DFT results

CaGaSn (space group P63/mmc) | r²SCAN | resistivity–mean free path product along the worst axis: 107 ×10⁻¹⁶ Ω m²
C7H4Cl2O (space group #14) | r2SCAN+rVV10 | C 2p orbital occupancy per atom: 2.7 | C 2p-band center vs. VBM (occupied states): -4.84 eV | H 1s orbital occupancy per atom: 0.7 | H 1s-band center vs. VBM (occupied states): -5.68 eV | O 2p orbital occupancy per atom: 4.6 | O 2p-band center vs. VBM (occupied states): -3.35 eV
FrAsTeO6 (space group P312) | r²SCAN | average atomic basin volume of francium from Bader analysis: 42.4 Å³ | average atomic basin volume of arsenic from Bader analysis: 6.1 Å³ | average atomic basin volume of tellurium from Bader analysis: 8.8 Å³ | average atomic basin volume of oxygen from Bader analysis: 15.2 Å³
alpha-Zn3(BO3)(PO4) | r²SCAN | b-axis hole mass mh,b: 1.3 mₑ | hole mass 7° off the a-axis: 2.8 mₑ | hole effective mass at 7° from the c* axis: 5.9 mₑ
YbU(PO4)2 (space group #5) | r2SCAN+U | shortest P–O bond length: 1.52 Å | shortest Yb–O bond length: 2.36 Å | shortest U–O bond length: 2.42 Å
NaCuPuTeSe2 (space group P21/m) | r2SCAN+rVV10 | magnetization: 0.32 T | spin polarisation at the Fermi level: 85 %
LaSc2Te4 (space group #63) | r2SCAN+rVV10 | average atomic basin volume of lanthanum from Bader analysis: 23.6 Å³ | average atomic basin volume of scandium from Bader analysis: 12.2 Å³ | average atomic basin volume of tellurium from Bader analysis: 40.4 Å³
FeC4PH12Br4 (space group F-43m) | r2SCAN+rVV10 | calculated energy gap: 1.95 eV